Calculated properties

Q: What does r²SCAN give for a Ga atom (bonded to 4 O; to 5 O without the defect; 2.24 Å from the defect) at an O vacancy holding one H (charge -1; as H on metal; the missing O was bonded to 3 Ga; nearest metals Ga at 1.9 Å, Ga at 2.1 Å, Ga at 2.2 Å, Ga at 3.2 Å and Ga at 3.3 Å) in amorphous In-Ga-O with In:Ga = 1:5 (remark: such values missed their lab check; a learned potential made the glass; metals trap two of the electrons, and in HSE06 such forms are almost never as stable as charge +1)?
A: The ⁷¹Ga NMR quadrupolar coupling parameter C_Q is 21.2 MHz and the electric field gradient asymmetry parameter is 0.20.

Task: estimate the r²SCAN result for a Ga atom (bonded to 6 O at 1.90 to 2.26 Å) in amorphous Ga₂O₃ (quenched structure 6, no defects) (remark: such values missed their lab check; a learned potential made the glass).
Answer: ⁷¹Ga NMR quadrupolar coupling parameter C_Q -16.0 MHz and electric field gradient asymmetry parameter 0.50

Task: estimate the r²SCAN result for a Ga atom (bonded to 4 O at 1.78 to 1.89 Å) in amorphous Ga-Zn oxide (Ga:Zn = 5:1) (defect-free, quenched sample 6) (remark: such values missed their lab check; a learned potential made the glass).
Answer: ⁷¹Ga NMR quadrupolar coupling parameter C_Q -16.8 MHz and electric field gradient asymmetry parameter 0.43

Q: What does HSE06 on r2SCAN geometries give for a Ga atom (bonded to 4 O; 3.28 Å from the defect) at an O vacancy (charge +2; the missing O was bonded to 2 Ga and 1 Zn; nearest metals Zn at 1.8 Å, Ga at 2.1 Å, Ga at 2.6 Å, Zn at 3.0 Å and Ga at 3.3 Å) in amorphous Ga-Zn-O with Ga:Zn = 2:1 (remark: such values missed their lab check; a learned potential made the glass)?
A: The ⁷¹Ga NMR quadrupolar coupling parameter C_Q is -13.3 MHz.